Calculated properties

r2SCAN gives In_Hf in ferroelectric orthorhombic HfO2 (1 in every 8 substituted) a total magnetic moment per cell of 1 μB and a highest spin moment of any atom of 0.143 μB. PBEsol predicts that neutral V_Pb in K2CdPbO4 (P2/m) (32-site supercell) has a total magnetic moment per cell of 4 μB and a highest spin moment of any atom of 0.590 μB. r2SCAN predicts that neutral V_In (site 4 of 5) in In5GaAs3Sb3 (P3m1) (36-site supercell) (remark: doubtful) has a total magnetic moment per cell of 0.375 μB and a highest spin moment of any atom of 0.064 μB. r2SCAN gives P_B in Ta2FeB2 (P4/mbm) (1 in every 12 substituted) (remark: doubtful) a total magnetic moment per cell of 12.24 μB.